DFT results

* TiSi3C4 in Amm2: PBEsol ε(0) 15